DFT results

A surface Ru atom (bonded to 9 Ru, and to O of the adsorbate; 0.1 Å above the adsorbate-free surface's top heavy atom; one of 3 alike) beside intact adsorbed Hf(OtBu)4 on Ru(0001) (clean surface) (coverage 0.63 per nm²) was studied in r2SCAN+rVV10, where its minimum Ru–Ru bond length equals 2.62 Å, its largest bonded Ru–Ru distance equals 2.76 Å and its substrate–adsorbate bond distance d(Ru–O) equals 2.20 Å.